First-principles data

We ran AM05 on a neutral manganese interstitial in Mn<sub>4</sub>FeGe<sub>3</sub> in No. 162 (pure-element reservoirs, 32-atom supercell) (remark: doubtful: it includes the strain energy of another functional's geometry) and found that its energy of formation is 0.8 eV.
When a neutral missing hafnium atom (site 2 of 2) in Hf<sub>4</sub>ZnInC<sub>2</sub> in No. 187 (pure-element reservoirs, 32-atom supercell) is calculated with SevenNet-l3i5 (machine-learned potential), the energy of formation is 3.8 eV.
We ran r2SCAN+SOC on a neutral missing tellurium atom (site 3 of 3) in Mg<sub>2</sub>Cd<sub>2</sub>SeTe<sub>3</sub> in No. 160 (pure-element reservoirs, 32-atom supercell) (remark: doubtful: it includes the strain energy of another functional's geometry) and found that its energy of formation is 3.0 eV.
When a neutral Li interstitial in GeSi4C5 in C2 (40-atom cell, from the pure elements) is calculated with PET-OMAD-S (machine-learned potential), the energy of formation is 1.6 eV.
We ran r2SCAN on a neutral P interstitial in Y4P3Se in I4/mmm (32-atom cell, from the pure elements) and found that its energy of formation is 3.4 eV.
When a neutral missing carbon atom (next to 1 Hf, 3 W and 2 Zr) in HfZrW<sub>2</sub>C<sub>4</sub> in No. 12 (pure-element reservoirs, 32-atom supercell) is calculated with HSE06 (remark: doubtful: it includes the strain energy of another functional's geometry), the energy of formation is 0.2 eV.
When neutral antisite nickel on the vanadium sublattice in VNi<sub>3</sub>Se<sub>4</sub> in No. 215 (pure-element reservoirs, 32-atom supercell) is calculated with OFR2 (remark: doubtful: it includes the strain energy of another functional's geometry), the energy of formation is 1.7 eV.
We ran HSE06 on a neutral Pb vacancy (next to 3 S and 2 Te) in Pb6S4SeTe in Cm (36-atom cell, from the pure elements) (remark: doubtful: it includes the strain energy of another functional's geometry) and found that its energy of formation is 2.0 eV.